DFT results

HSE predicts that Sn_Ga-H complex near the a-HfO2/a-InGaZnO4 interface (in the amorphous InGaZnO4, 2.9 Å away from interface 1) (remark: one site in one model; not checked against measurements) has a binding energy (positive if bound) relative to interstitial H 5.8 Å into the amorphous InGaZnO4 (Fermi level at the VBM of amorphous InGaZnO4) of -0.23 eV, a binding energy (positive if bound) relative to interstitial H 5.8 Å into the amorphous InGaZnO4 (Fermi level at mid-gap of amorphous InGaZnO4) of -0.23 eV and a binding energy (positive if bound) relative to interstitial H 5.8 Å into the amorphous InGaZnO4 (Fermi level at the CBM of amorphous InGaZnO4) of -0.23 eV.